Calculations on gaseous Fe(CO)4 (name: tetracarbonyliron) with ωB97X-D3(BJ) (remark: a ground state's spin is unsure) yield a shortest Fe-C distance (center to ligand) of 1.842 Å, a longest Fe-C distance (center to ligand) of 1.872 Å, a smallest C-Fe-C angle of 97 degrees and a largest C-Fe-C angle of 149 degrees.
With ωB97X-D3(BJ), we obtain for gaseous FeCpMe(CO)⁻ (doublet, anion of: carbonyl(cyclopentadienyl)(methyl)iron) a shortest Fe-C distance (center to ligand) of 1.713 Å, a longest Fe-C distance (center to ligand) of 2.214 Å, a C-Fe-C angle of 95 degrees, a smallest C-Fe-Cp angle of 130 degrees and a largest C-Fe-Cp angle of 135 degrees.
With ωB97X-D3(BJ), we obtain for gaseous Fe(C4H6)⁺ (quartet, cation of: (butadiene)iron) a shortest Fe-C distance (center to ligand) of 2.183 Å and a longest Fe-C distance (center to ligand) of 2.190 Å.
With ωB97X-D3(BJ), we obtain for gaseous Fe(CO)4⁻ (doublet, anion of: tetracarbonyliron) a shortest Fe-C distance (center to ligand) of 1.769 Å, a longest Fe-C distance (center to ligand) of 1.781 Å, a smallest C-Fe-C angle of 98 degrees and a largest C-Fe-C angle of 118 degrees.
With ωB97X-D3(BJ), we obtain for gaseous Fe(C4H6)⁻ (quartet, anion of: (butadiene)iron) (remark: a ground state's spin is unsure) a shortest Fe-C distance (center to ligand) of 2.090 Å and a longest Fe-C distance (center to ligand) of 2.444 Å.
Calculations on gaseous Fe(C4H6)(CO)⁻ (quartet, anion of: (butadiene)(carbonyl)iron) with ωB97X-D3(BJ) yield a shortest Fe-C distance (center to ligand) of 1.792 Å, a longest Fe-C distance (center to ligand) of 2.190 Å and a C-Fe-C4H6 angle of 125 degrees.
With ωB97X-D3(BJ), we obtain for gaseous Fe(C2H4)(CO)3⁺ (quartet, cation of: tricarbonyl(ethylene)iron) (remark: a ground state's spin is unsure) a shortest Fe-C distance (center to ligand) of 2.019 Å, a longest Fe-C distance (center to ligand) of 2.296 Å, a smallest C-Fe-C angle of 108 degrees, a largest C-Fe-C angle of 109 degrees, a smallest C-Fe-C2H4 angle of 109 degrees and a largest C-Fe-C2H4 angle of 113 degrees.
With ωB97X-D3(BJ), we obtain for gaseous Fe(C4H6)(CO)3⁺ (doublet, cation of: (butadiene)tricarbonyliron) a shortest Fe-C distance (center to ligand) of 1.877 Å, a longest Fe-C distance (center to ligand) of 2.204 Å, a smallest C-Fe-C angle of 95 degrees, a largest C-Fe-C angle of 96 degrees, a smallest C-Fe-C4H6 angle of 105 degrees and a largest C-Fe-C4H6 angle of 128 degrees.
Calculations on gaseous Fe(C4H6)(CO)3 (C4H6: butadiene) with PBE0-D3(BJ) yield a shortest Fe-C distance (centre to ligand) of 1.758 Å, a longest Fe-C distance (centre to ligand) of 2.081 Å, an intrinsic atomic orbital charge on the central Fe of 0.64 e and a Bader charge on the central Fe of 0.77 e.
With ωB97X-D3(BJ), we obtain for gaseous Fe(C4H6) (name: (butadiene)iron) a shortest Fe-C distance (center to ligand) of 2.046 Å and a longest Fe-C distance (center to ligand) of 2.265 Å.
Calculations on gaseous Fe(C2Me2)(CO)3 (name: (2-butyne)tricarbonyliron) with ωB97X-D3(BJ) yield a shortest Fe-C distance (center to ligand) of 1.769 Å, a longest Fe-C distance (center to ligand) of 1.854 Å, a smallest C-Fe-C angle of 94 degrees, a largest C-Fe-C angle of 108 degrees, a smallest C-Fe-C2Me2 angle of 117 degrees and a largest C-Fe-C2Me2 angle of 119 degrees.
With PBE0-D3(BJ), we obtain for gaseous FeCpH(CO)2 a shortest Fe-C distance (centre to ligand) of 1.738 Å, a longest Fe-C distance (centre to ligand) of 2.091 Å, a Fe-H distance (centre to ligand) of 1.479 Å, an intrinsic atomic orbital charge on the central Fe of 0.61 e and a Bader charge on the central Fe of 0.73 e.